Computed values

| formula | symmetry | case | functional | remark | result |
|---|---|---|---|---|---|
| Pt | Fm-3m | neutral N interstitial, 27-atom cell, from the pure elements | r²SCAN | doubtful: it includes the strain energy of another functional's geometry | defect formation energy 1.99 eV |
| Hf2Sn2Se3STe4 | - | sheet | PBEsol | - | WF 5.57 eV |